Simulation summary

According to r²SCAN+rVV10, the band of the O-H stretch of weakly hydrogen-bonded OH bonded to Si (one mode per cell) at the reacting site after the step O-H* + SiMe3Cl → O-SiMe3* + HCl on a-SiO<sub>2</sub> (4.1 OH/nm²) (lateral cell size 1.5 nm²) (remark: one small patch, and a learned potential made the glass; the product may have lower forms) has an average interatomic distance in the bonds that stretch of 0.962 Å, a Cartesian IFC between the bonded atoms in the bond direction of 48.8 eV/Å² and a H···C hydrogen-bond length of 2.39 Å. According to DFT (PBEsol), the band of the Si-Ge stretch of GeH3 bonded to Si (mixed with the motion of the slab's own bonds; 2 modes per cell) at the reacting site after the step Ge2H6(g) → GeH3* + GeH3* (at the two atoms of one dimer (bare Si and bare Si)) on otherwise H-covered Si(001)-2×1 (2.4 nm² cell) (remark: the product may have lower forms) has an average interatomic distance in the bonds that stretch of 2.376 Å. According to r²SCAN+rVV10, the band of the antisymmetric C-H stretch of CH3 bonded to O (mixed with the symmetric C-H stretch of CH3 bonded to C; 2 modes per cell) at the reacting site after the step N-H* + Hf(MeCp)2Me(OMe) → N-Hf(MeCp)2(OMe)* + CH4 on NH<sub>2</sub>/NH-terminated β-Si<sub>3</sub>N<sub>4</sub>(0001) (6.0 NH<sub>2</sub> nm⁻², 6.0 NH nm⁻²) (lateral cell size 1.5 nm²) (remark: the product may have lower forms) has an average interatomic distance in the bonds that stretch of 1.098 Å, a Cartesian IFC between the bonded atoms in the bond direction of 28.2 eV/Å² and a portion of the band attributable to the stated motion of 77 %.